At the r²SCAN level, Sn (tin) [I4_1/amd] (β-Sn structure, shear on the (110) plane in the [001] direction, all other stress components relaxed) shows a Sn–Sn distance for the most elongated Sn–Sn neighbor pair under 0% shear strain of 3.050 Å, a Sn–Sn distance for the most elongated Sn–Sn neighbor pair under 1.4% shear strain of 3.054 Å, a Sn–Sn distance for the most elongated Sn–Sn neighbor pair under 3.5% shear strain of 3.059 Å and a Sn–Sn distance for the most elongated Sn–Sn neighbor pair under 7% shear strain of 3.071 Å.